DFT results

Task: estimate the PET-OMat-S (machine-learned potential) result for a Ti-for-Zr substitution in ZrHg intermetallic (No. 123) (1 in 16).
Answer: substitution energy 0.37 eV

Task: estimate the MACE-MPA-0 (machine-learned potential) result for a Cu-for-Ge substitution (5-fold site) in orthorhombic CaGe$_2$O$_5$ (1 in 8).
Answer: substitution energy 4.32 eV